When an O atom (bonded to 3 In and 1 Zn; 2.69 Å from the defect) at an O vacancy holding one H (charge -1; as H on metal; the missing O was bonded to 1 In, 1 Ga and 1 Zn; nearest metals Ga at 1.9 Å, Zn at 1.9 Å, In at 2.2 Å, In at 3.5 Å and Ga at 3.5 Å) in amorphous phase of In-Ga-Zn-O with 2:1:2 cation stoichiometry is calculated with r2SCAN (remark: not checked against measurements; a learned potential made the glass; it may ionize in a larger cell; metals trap two of the electrons, and in HSE06 such forms are almost never as stable as charge +1; without the cell's charged background, about 0.2 eV higher per unit of positive charge; with the core hole its sign may differ), the initial-state O 1s core-level shift (CLS) from the mean O binding energy in the defect-free film is 0.07 eV and the defect-induced initial-state shift in the O 1s binding energy of the same atom is 0.01 eV.
We ran r2SCAN on an O atom (bonded to 2 Ga and 1 Zn; 3.00 Å from the defect) at interstitial H (charge -1; as H on metal; nearest metals Ga at 1.7 Å, Zn at 1.7 Å, Zn at 2.8 Å, Ga at 3.1 Å and Zn at 3.2 Å) in amorphous-phase InGaZnO4 (remark: not checked against measurements; a learned potential made the glass; usually not the lowest form at this charge; without the cell's charged background, about 0.2 eV higher per unit of positive charge; with the core hole its sign may differ) and found that its initial-state O 1s core-level shift (CLS) from the mean O binding energy in the defect-free film is 0.25 eV and its defect-induced initial-state shift in the O 1s binding energy of the same atom is -0.34 eV.
We ran r2SCAN on an O atom (bonded to 2 In, 1 Ga and 1 Zn; 3.27 Å from the defect) at an O vacancy holding two H (charge +2; as one H on metal and a hydroxyl; the missing O was bonded to 1 In, 1 Ga and 1 Zn; nearest metals Ga at 1.8 Å, Zn at 2.1 Å, In at 2.1 Å, Ga at 3.0 Å and Zn at 3.6 Å) in amorphous phase of In-Ga-Zn-O with 2:1:1 cation stoichiometry (remark: not checked against measurements; a learned potential made the glass; includes a lasting rearrangement of the glass; without the cell's charged background, about 0.2 eV higher per unit of positive charge; with the core hole its sign may differ) and found that its initial-state O 1s core-level shift (CLS) from the mean O binding energy in the defect-free film is 0.28 eV and its defect-induced initial-state shift in the O 1s binding energy of the same atom is 0.07 eV.
We ran r2SCAN on an O atom (bonded to 4 In; 2.96 Å from the defect) at interstitial H (charge -1; as a hydroxyl; nearest metals Ga at 2.4 Å, In at 2.6 Å, Ga at 2.9 Å, Ga at 3.0 Å and Ga at 3.1 Å) in amorphous ternary oxide containing indium and gallium in a mole ratio of 1 to 1 (remark: not checked against measurements; a learned potential made the glass; metals trap two of the electrons, and in HSE06 such forms are almost never as stable as charge +1; includes a lasting rearrangement of the glass; without the cell's charged background, about 0.2 eV higher per unit of positive charge; with the core hole its sign may differ) and found that its initial-state O 1s core-level shift (CLS) from the mean O binding energy in the defect-free film is -0.23 eV and its defect-induced initial-state shift in the O 1s binding energy of the same atom is 0.04 eV.
We ran r2SCAN on an O atom (bonded to 2 In and 1 Ga; 2.53 Å from the defect) at an O vacancy holding two H (charge 0; as two H on metals; the missing O was bonded to 1 In and 2 Ga; nearest metals Ga at 1.9 Å, Ga at 2.0 Å, In at 2.3 Å, In at 3.2 Å and Ga at 3.2 Å) in amorphous ternary oxide containing indium and gallium in a mole ratio of 3 to 1 (remark: not checked against measurements; a learned potential made the glass; with the core hole its sign may differ) and found that its initial-state O 1s core-level shift (CLS) from the mean O binding energy in the defect-free film is -0.11 eV and its defect-induced initial-state shift in the O 1s binding energy of the same atom is -0.02 eV.
We ran r2SCAN on an O atom (bonded to 2 In and 2 Zn; 3.31 Å from the defect) at an O vacancy holding two H (charge 0; as two H on metals; the missing O was bonded to 2 In and 1 Zn; nearest metals In at 2.1 Å, In at 2.1 Å, Zn at 2.2 Å, In at 3.2 Å and Zn at 3.2 Å) in amorphous phase of In-Ga-Zn-O with 5:1:3 cation stoichiometry (remark: not checked against measurements; a learned potential made the glass; with the core hole its sign may differ) and found that its initial-state O 1s core-level shift (CLS) from the mean O binding energy in the defect-free film is 0.22 eV and its defect-induced initial-state shift in the O 1s binding energy of the same atom is 0.03 eV.
We ran r2SCAN on an O atom (bonded to 2 In and 1 Zn; to 2 In and 2 Zn without the defect; 3.11 Å from the defect) at an O vacancy (charge +2; the missing O was bonded to 3 In and 1 Zn; nearest metals Zn at 1.9 Å, In at 2.3 Å, In at 2.4 Å, In at 2.6 Å and In at 3.4 Å) in amorphous In-Ga-Zn oxide (In:Ga:Zn = 3:1:2) (remark: not checked against measurements; a learned potential made the glass; includes a lasting rearrangement of the glass; without the cell's charged background, about 0.2 eV higher per unit of positive charge; with the core hole its sign may differ) and found that its initial-state O 1s core-level shift (CLS) from the mean O binding energy in the defect-free film is 0.16 eV and its defect-induced initial-state shift in the O 1s binding energy of the same atom is -0.31 eV.
When an O atom (bonded to 2 Ga; 3.75 Å from the defect) at interstitial H (charge +1; as a hydroxyl; nearest metals Ga at 2.5 Å, Zn at 2.6 Å, Ga at 2.8 Å, Ga at 3.4 Å and Zn at 3.5 Å) in amorphous ternary oxide containing gallium and zinc in a mole ratio of 5 to 1 is calculated with r2SCAN (remark: not checked against measurements; a learned potential made the glass; includes a lasting rearrangement of the glass; without the cell's charged background, about 0.2 eV higher per unit of positive charge; with the core hole its sign may differ), the initial-state O 1s core-level shift (CLS) from the mean O binding energy in the defect-free film is -0.69 eV and the defect-induced initial-state shift in the O 1s binding energy of the same atom is -0.03 eV.
When an O atom (bonded to 1 In, 1 Ga and 2 Zn; 2.85 Å from the defect) at an O vacancy (charge 0; the missing O was bonded to 3 In and 1 Ga; nearest metals Ga at 1.6 Å, In at 1.8 Å, In at 2.4 Å, In at 2.7 Å and In at 3.4 Å) in amorphous phase of In-Ga-Zn-O with 3:1:1 cation stoichiometry is calculated with r2SCAN (remark: not checked against measurements; a learned potential made the glass; with the core hole its sign may differ), the initial-state O 1s core-level shift (CLS) from the mean O binding energy in the defect-free film is -0.15 eV and the defect-induced initial-state shift in the O 1s binding energy of the same atom is -0.14 eV.
When an O atom (bonded to 2 In and 1 Ga; to 3 In and 1 Ga without the defect; 3.40 Å from the defect) at an O vacancy (charge 0; the missing O was bonded to 3 In and 1 Zn; nearest metals In at 1.8 Å, Zn at 1.8 Å, In at 2.2 Å, In at 2.9 Å and Zn at 3.7 Å) in amorphous In-Ga-Zn oxide (In:Ga:Zn = 1:1:2) is calculated with r2SCAN (remark: not checked against measurements; a learned potential made the glass; with the core hole its sign may differ), the initial-state O 1s core-level shift (CLS) from the mean O binding energy in the defect-free film is 0.61 eV and the defect-induced initial-state shift in the O 1s binding energy of the same atom is -0.10 eV.
When an O atom (bonded to 1 In and 3 Zn; 2.90 Å from the defect) at an O vacancy holding one H (charge +1; as H on metal; the missing O was bonded to 1 In and 3 Zn; nearest metals Zn at 1.9 Å, In at 1.9 Å, Zn at 2.1 Å, Zn at 2.6 Å and Zn at 3.3 Å) in amorphous ternary oxide containing indium and zinc in a mole ratio of 1 to 1 is calculated with r2SCAN (remark: not checked against measurements; a learned potential made the glass; without the cell's charged background, about 0.2 eV higher per unit of positive charge; with the core hole its sign may differ), the initial-state O 1s core-level shift (CLS) from the mean O binding energy in the defect-free film is 0.05 eV and the defect-induced initial-state shift in the O 1s binding energy of the same atom is 0.20 eV.
We ran r2SCAN on an O atom (bonded to 1 In and 3 Zn; 3.62 Å from the defect) at an O vacancy (charge 0; the missing O was bonded to 1 Ga and 3 Zn; nearest metals Zn at 1.5 Å, Ga at 1.6 Å, Zn at 2.2 Å, Zn at 2.6 Å and Zn at 2.8 Å) in amorphous In-Ga-Zn oxide (In:Ga:Zn = 1:1:4) (remark: not checked against measurements; a learned potential made the glass; includes a lasting rearrangement of the glass; with the core hole its sign may differ) and found that its initial-state O 1s core-level shift (CLS) from the mean O binding energy in the defect-free film is -0.12 eV and its defect-induced initial-state shift in the O 1s binding energy of the same atom is 0.20 eV.
We ran r2SCAN on an O atom (bonded to 1 In and 3 Zn; 3.11 Å from the defect) at interstitial H (charge -1; as H on metal; nearest metals Zn at 1.6 Å, Zn at 1.7 Å, In at 2.7 Å, Zn at 2.7 Å and In at 2.8 Å) in amorphous ternary oxide containing indium and zinc in a mole ratio of 1 to 3 (remark: not checked against measurements; a learned potential made the glass; usually not the lowest form at this charge; without the cell's charged background, about 0.2 eV higher per unit of positive charge; with the core hole its sign may differ) and found that its initial-state O 1s core-level shift (CLS) from the mean O binding energy in the defect-free film is 0.20 eV and its defect-induced initial-state shift in the O 1s binding energy of the same atom is -0.24 eV.
We ran r2SCAN on an O atom (bonded to 1 Ga and 2 Zn; 3.07 Å from the defect) at interstitial H (charge -1; as a hydroxyl; nearest metals Ga at 2.3 Å, Zn at 2.4 Å, Zn at 2.5 Å, Zn at 2.6 Å and Zn at 2.6 Å) in amorphous phase of In-Ga-Zn-O with 1:3:6 cation stoichiometry (remark: not checked against measurements; a learned potential made the glass; metals trap two of the electrons, and in HSE06 such forms are almost never as stable as charge +1; includes a lasting rearrangement of the glass; without the cell's charged background, about 0.2 eV higher per unit of positive charge; with the core hole its sign may differ) and found that its initial-state O 1s core-level shift (CLS) from the mean O binding energy in the defect-free film is -0.01 eV and its defect-induced initial-state shift in the O 1s binding energy of the same atom is -0.17 eV.
When an O atom (bonded to 3 Ga; 1.76 Å from the defect) at interstitial H (charge -1; as a hydroxyl; nearest metals Ga at 2.4 Å, Ga at 2.4 Å, Ga at 2.5 Å, Ga at 2.8 Å and Ga at 3.2 Å) in amorphous Ga2O3 is calculated with r2SCAN (remark: not checked against measurements; a learned potential made the glass; metals trap two of the electrons, and in HSE06 such forms are almost never as stable as charge +1; includes a lasting rearrangement of the glass; without the cell's charged background, about 0.2 eV higher per unit of positive charge; with the core hole its sign may differ), the initial-state O 1s core-level shift (CLS) from the mean O binding energy in the defect-free film is 0.45 eV and the defect-induced initial-state shift in the O 1s binding energy of the same atom is 0.20 eV.
We ran r2SCAN on an O atom (bonded to 1 In, 2 Ga and 1 Zn; 2.91 Å from the defect) at interstitial H (charge -1; as a hydroxyl; nearest metals Ga at 2.4 Å, Zn at 2.6 Å, Zn at 2.6 Å, In at 2.8 Å and Ga at 2.9 Å) in amorphous In-Ga-Zn oxide (In:Ga:Zn = 2:2:1) (remark: not checked against measurements; a learned potential made the glass; it may ionize in a larger cell; metals trap two of the electrons, and in HSE06 such forms are almost never as stable as charge +1; without the cell's charged background, about 0.2 eV higher per unit of positive charge; with the core hole its sign may differ) and found that its initial-state O 1s core-level shift (CLS) from the mean O binding energy in the defect-free film is 0.45 eV and its defect-induced initial-state shift in the O 1s binding energy of the same atom is -0.28 eV.
When an O atom (bonded to 4 In; 2.66 Å from the defect) at interstitial H (charge +1; as a hydroxyl; nearest metals In at 2.6 Å, In at 2.7 Å, In at 2.7 Å, In at 2.8 Å and In at 3.0 Å) in amorphous ternary oxide containing indium and zinc in a mole ratio of 5 to 1 is calculated with r2SCAN (remark: not checked against measurements; a learned potential made the glass; without the cell's charged background, about 0.2 eV higher per unit of positive charge; with the core hole its sign may differ), the initial-state O 1s core-level shift (CLS) from the mean O binding energy in the defect-free film is 0.70 eV and the defect-induced initial-state shift in the O 1s binding energy of the same atom is 0.09 eV.
When an O atom (bonded to 2 In and 2 Ga; 2.90 Å from the defect) at an O vacancy holding one H (charge -1; as H on metal; the missing O was bonded to 2 In and 2 Ga; nearest metals Ga at 1.8 Å, Ga at 2.2 Å, In at 2.3 Å, In at 2.3 Å and Ga at 3.4 Å) in amorphous phase of In-Ga-Zn-O with 4:1:1 cation stoichiometry is calculated with r2SCAN (remark: not checked against measurements; a learned potential made the glass; the structure isn't a minimum in HSE06; it may ionize in a larger cell; metals trap two of the electrons, and in HSE06 such forms are almost never as stable as charge +1; without the cell's charged background, about 0.2 eV higher per unit of positive charge; with the core hole its sign may differ), the initial-state O 1s core-level shift (CLS) from the mean O binding energy in the defect-free film is 0.48 eV and the defect-induced initial-state shift in the O 1s binding energy of the same atom is -0.21 eV.
When an O atom (bonded to 2 Ga and 2 Zn; 2.49 Å from the defect) at an O vacancy holding one H (charge -1; as H on metal; the missing O was bonded to 1 In, 1 Ga and 1 Zn; nearest metals Ga at 1.7 Å, In at 2.1 Å, Zn at 2.5 Å, Ga at 2.9 Å and Ga at 3.1 Å) in amorphous phase of In-Ga-Zn-O with 1:2:1 cation stoichiometry is calculated with r2SCAN (remark: not checked against measurements; a learned potential made the glass; it may ionize in a larger cell; metals trap two of the electrons, and in HSE06 such forms are almost never as stable as charge +1; without the cell's charged background, about 0.2 eV higher per unit of positive charge; with the core hole its sign may differ), the initial-state O 1s core-level shift (CLS) from the mean O binding energy in the defect-free film is -0.14 eV and the defect-induced initial-state shift in the O 1s binding energy of the same atom is 0.22 eV.
We ran r2SCAN on an O atom (bonded to 2 Ga and 1 Zn; 3.84 Å from the defect) at an O vacancy holding two H (charge +2; as one H on metal and a hydroxyl; the missing O was bonded to 2 Ga and 2 Zn; nearest metals Ga at 1.8 Å, Zn at 2.6 Å, Zn at 2.9 Å, Ga at 3.0 Å and Zn at 3.1 Å) in amorphous Ga-Zn oxide (Ga:Zn = 1:1) (remark: not checked against measurements; a learned potential made the glass; without the cell's charged background, about 0.2 eV higher per unit of positive charge; with the core hole its sign may differ) and found that its initial-state O 1s core-level shift (CLS) from the mean O binding energy in the defect-free film is 0.35 eV and its defect-induced initial-state shift in the O 1s binding energy of the same atom is 0.13 eV.
When an O atom (bonded to 3 In; 3.43 Å from the defect) at interstitial H (charge +1; as a hydroxyl; nearest metals Zn at 2.4 Å, In at 2.4 Å, In at 2.7 Å, In at 2.8 Å and In at 3.0 Å) in amorphous phase of In-Ga-Zn-O with 4:2:3 cation stoichiometry is calculated with r2SCAN (remark: not checked against measurements; a learned potential made the glass; without the cell's charged background, about 0.2 eV higher per unit of positive charge; with the core hole its sign may differ), the initial-state O 1s core-level shift (CLS) from the mean O binding energy in the defect-free film is -0.28 eV and the defect-induced initial-state shift in the O 1s binding energy of the same atom is 0.11 eV.
When an O atom (bonded to 2 In and 1 Ga; 3.65 Å from the defect) at an O vacancy (charge +2; the missing O was bonded to 3 In; nearest metals In at 1.7 Å, In at 2.3 Å, In at 2.4 Å, In at 3.1 Å and In at 3.3 Å) in amorphous phase of In-Ga-Zn-O with 10:1:1 cation stoichiometry is calculated with r2SCAN (remark: not checked against measurements; a learned potential made the glass; includes a lasting rearrangement of the glass; without the cell's charged background, about 0.2 eV higher per unit of positive charge; with the core hole its sign may differ), the initial-state O 1s core-level shift (CLS) from the mean O binding energy in the defect-free film is -0.17 eV and the defect-induced initial-state shift in the O 1s binding energy of the same atom is -0.34 eV.
When an O atom (bonded to 1 Ga and 2 Zn; 2.63 Å from the defect) at an O vacancy holding one H (charge -1; as H on metal; the missing O was bonded to 3 Ga; nearest metals Ga at 1.6 Å, Ga at 1.8 Å, Ga at 2.1 Å, Ga at 3.4 Å and Ga at 3.6 Å) in amorphous phase of In-Ga-Zn-O with 1:3:2 cation stoichiometry is calculated with r2SCAN (remark: not checked against measurements; a learned potential made the glass; metals trap two of the electrons, and in HSE06 such forms are almost never as stable as charge +1; without the cell's charged background, about 0.2 eV higher per unit of positive charge; with the core hole its sign may differ), the initial-state O 1s core-level shift (CLS) from the mean O binding energy in the defect-free film is -0.84 eV and the defect-induced initial-state shift in the O 1s binding energy of the same atom is -0.12 eV.
When an O atom (neighbours Zn at 1.93 Å (which has 4 O), Zn at 2.00 Å (4 O), Zn at 2.17 Å (4 O), In at 2.23 Å (4 O); 2.59 Å from the defect) at interstitial H (charge -1; as H on metal; nearest metals Zn at 1.6 Å, In at 1.9 Å, Zn at 2.7 Å, Zn at 2.8 Å and Zn at 2.8 Å) in amorphous ternary oxide containing indium and zinc in a mole ratio of 1 to 2 is calculated with r2SCAN (remark: not checked against measurements; a learned potential made the glass; the structure isn't a minimum in HSE06; usually not the lowest form at this charge; without the cell's charged background, about 0.2 eV higher per unit of positive charge; with the core hole its sign may differ), the initial-state O 1s core-level shift (CLS) from the mean O binding energy in the defect-free film is 0.37 eV and the defect-induced initial-state shift in the O 1s binding energy of the same atom is 0.44 eV.